{"compound": "Sc₅Sb₂", "space_group": "C2/c", "method": "r2SCAN+rVV10", "largest atomic moment [μB]": 0.35, "magnetisation [T]": 0.18, "size of the spin polarisation at Fermi level [%]": 32, "lead of parallel spins over the best other order [meV per magnetic atom]": 8}
{"compound": "CdHg₂Se₂S", "space_group": "Cmc2₁", "method": "r2SCAN+rVV10", "density [g/cm³]": 7.05, "energy above competing phases [meV/atom]": 39, "cohesive energy [eV/atom]": 2.27}
{"compound": "NbRuO₄", "space_group": "I4₁md", "method": "r²SCAN", "volume [Å³ per atom]": 11.2}
{"compound": "MnCsAs(001) slab", "space_group": "P4/nmm", "method": "r2SCAN+rVV10", "work function [eV]": 1.56}